optB88-vdW//rev-vdW-DF2 predicts that the surface reaction RuOF_ads → RuO_ads + F_ads on Ru(0001) with 5.9 × 10¹⁴ cm⁻² of preadsorbed I (cell cross-section 1.02 nm^2) (remark: the same calculation in rev-vdW-DF2 missed its lab check on clean surfaces' barriers; the barrier may be too low, as DFT didn't follow the whole path) has an activation barrier from the adsorbed reactant of 0.70 eV, a reverse activation barrier from the separately adsorbed products of 1.07 eV and an energy of the transition state less that on the clean surface, both relative to the gas of 0.80 eV.

optB88-vdW//rev-vdW-DF2 predicts that the surface reaction BCl3_ads → BCl2_ads + Cl_ads on Mo(321) with 23.4 × 10¹⁴ cm⁻² of preadsorbed B (cell cross-section 1.11 nm^2) (remark: the same calculation in rev-vdW-DF2 missed its lab check on clean surfaces' barriers; the surface itself rearranges; the layer rearranges into a lower form than its reference; an adsorbed state may be short-lived; the layer has a lower arrangement that the search missed; the saddle has no imaginary mode on a rigid slab; counts from the reactant's rearranged layer) has an activation barrier from the adsorbed reactant of 0.02 eV.